Calculated properties

InGaZnO₄ in a low-density amorphous state at 4.75 g/cm³, O atom (bonded to 1 Ga and 2 Zn; 3.33 Å from the defect) at interstitial H (charge +1; as a hydroxyl; nearest metals Ga at 2.4 Å, Zn at 2.5 Å, Zn at 2.7 Å, Zn at 2.7 Å and Zn at 3.2 Å)
functional: LAK on r2SCAN geometries
remark: such values missed their lab check; a learned potential made the glass
¹⁷O C_Q: 5.04 MHz